First-principles data

* WVO<sub>4</sub> (Cmmm): DFT-PBE Fermi-level density of states 0.424 states/eV per atom, spin polarization near the Fermi level 67.10 %, maximum local spin moment 1.362 Bohr magnetons
* Sn<sub>2</sub>Si<sub>3</sub>C<sub>4</sub>Ge (R3m), biaxial ε<sub>∥</sub> = -0.5%, (0001) plane: DFT-PBEsol relative change in the (0001) interplanar spacing 0.189 %